formula; space group; case; theory; remark; result
monoclinic HfO2; P21/c; Mg on Hf's site next to interstitial Cu, charge 0, spin 1/2, about C1 symmetry, nucleus: O with 1 Cu at 1.93 Å and 3 Hf at 2.12 to 2.19 Å, 1.93 Å from the atom with the most spin; r2SCAN on HSE06 geometries; -; "quadrupolar coupling constant χ of oxygen-17 -2.91 MHz; local spin population from Voronoi analysis 0.091 electrons"
solid W(C3H6N2)(CO)5 (C3H6N2 has SMILES [C-]1=[NH+]CCN1); -; molecular solid, P-1, 2 f.u. per primitive cell; r2SCAN-D4//rev-vdW-DF2; "the same calculation in rev-vdW-DF2 missed its lab check on differences between like compounds; melting and decomposition are ignored; this method overstates metal-organics' vapor pressures, on average over tenfold; a very soft mode may overstate the entropy and pressure"; log10 vapour pressure (Pa) at 75 °C 0.3
amorphous SiO2 film surface carrying 4.1 fluorine atoms per nm²; -; ligand transfer F* + SOCl2 → Cl* + SOFCl, which hands Cl to a top Si atom (originally bonded to 3 O and 1 F), 1.45 nm² surface cell; ωB97M-V//r2SCAN+rVV10 with a CCSD(T) cluster correction; "r2SCAN+rVV10 missed its lab check on barriers; one patch of a glass that a learned potential made; the surface is metastable, as it has a lower form"; "reaction barrier with respect to the adsorbed reactant 2.67 eV; ΔE_TS (relative to the separated reactants) 2.18 eV; reverse activation barrier relative to the adsorbed products 2.07 eV; effective barrier including desorption, defined as the largest rise from any state to a later state 2.67 eV"
ferroelectric Pca2_1 Hf0.5Zr0.5O2(001) film sandwiched between Ti-terminated TiN(111) electrodes under short-circuit conditions; -; 8 cation planes thick, ordered alloy, rock-salt TiN strained to fit the film, abrupt single-domain model, polarization counted from cubic fluorite, with La in place of all the outermost cations and 1/2 O removed for each outermost cation at its top interface; r2SCAN+rVV10; "not checked against measurements; sensitive to spin; such voltages were far off in lab checks, mostly with the wrong sign"; top-minus-bottom electron barrier asymmetry at D = 0, expressed as a voltage 0.87 V
clean rutile TiO2 (110) surface; -; ordered monolayer of the thiol C11H24S (R-SH → RS* + H*, R = undecyl, H* on a surface anion), packing density 2.61 molecules/nm², 1 per supercell; BEEF-vdW on rev-vdW-DF2 geometries; "this kind of calculation missed its lab check; sensitive to the slab's thickness; such changes were mostly too negative"; work function change upon coating (vacuum level shift, no band bending) -0.61 eV
gaseous LaCl3(thf); -; name: trichloro(tetrahydrofuran)lanthanum; ωB97M-V//ωB97X-D3(BJ); not checked against measurements; "IE_v 10.65 eV; AIE 9.48 eV; AEA 0.47 eV; vertical electron detachment energy of the anion 0.99 eV"
six-coordinated surface site of ScF3(100); -; top Sc atom (originally bonded to 6 F) carrying 3 OCH3 (the surface has 3 F fewer), 1.62 nm² surface cell; r2SCAN+rVV10; -; "Bader charge q of the scandium atom 2.21 e; total Bader charge of the ligands -2.00 e; outward relaxation of the Sc atom -0.30 Å; minimum Sc-surface bond length 2.04 Å; number of remaining Sc–surface bonds 3"
the reaction Si3H8* → SiH3SiH2* + SiH3* on Ru/Si-terminated CsCl-type RuSi(110) precovered with 3.1 PF3 per nm²; -; 0.97 nm² cell; optB88-vdW//rev-vdW-DF2; "the same calculation in rev-vdW-DF2 missed its lab check on clean surfaces' barriers; an adsorbate has partly split; it may split as it lands; the saddle has no imaginary mode on a rigid slab; the barrier may be too low, as DFT didn't follow the whole path"; transition-state energy relative to the adsorbed reactant 1.04 eV
gas-phase reaction TaF5 + CH3SH → Ta(CH3S)F4 + HF; -; -; collision-limit rate theory on PBE0-D3(BJ)//ωB97X-D3(BJ); "the same calculation in ωB97M-V missed its lab check on rates; no saddle was found, and the real rate may be far lower"; "decadic logarithm of an upper limit on the reaction rate constant in cm³ per molecule per second at 100 °C in the high-pressure limit -17.8; decadic logarithm of an upper limit on the reaction rate constant in cm³ per molecule per second at 200 °C in the high-pressure limit -16.1; decadic logarithm of an upper limit on the reaction rate constant in cm³ per molecule per second at 300 °C in the high-pressure limit -15.0; decadic logarithm of an upper limit on the reaction rate constant in cm³ per molecule per second at 400 °C in the high-pressure limit -14.2"
a-InGaZnO (In:Ga:Zn = 1:2:1); -; "O atom (bonded to 2 In and 1 Zn; 2.78 Å from the defect) at an O vacancy (charge +2; the missing O was bonded to 2 Ga and 2 Zn; nearest metals Ga at 2.1 Å, Zn at 2.2 Å, Zn at 2.5 Å, Ga at 2.6 Å and Ga at 3.4 Å)"; LAK on r2SCAN geometries; "such values missed their lab check; a learned potential made the glass"; C_Q(¹⁷O) 4.74 MHz
beta-gallium(III) oxide; C2/m; calcium–zirconium defect pair (Ca_Ga–Zr_Ga), charge +1, spin 1/2, on the Ga site with 6 O at a mean 2.00 Å and the Ga site with 6 O at a mean 2.00 Å, about C1 symmetry, nucleus: Ga with 6 O at 1.94 to 2.08 Å, 4.35 Å from the atom with the most spin; r2SCAN on HSE06 geometries; -; "⁶⁹Ga quadrupole coupling constant 11.7 MHz; local spin population from Voronoi analysis 0.000 electrons"
formation of CH2OH* and H* from CH3OH* on the Ir(111) slab with EtCp preadsorbed at a surface density of 1.9 nm⁻²; -; surface cell area 1.61 nm²; optB88-vdW//rev-vdW-DF2; "the same calculation in rev-vdW-DF2 missed its lab check on clean surfaces' barriers; any barrier to entering the layer is left out"; TS energy vs. gas-phase reactant 0.15 eV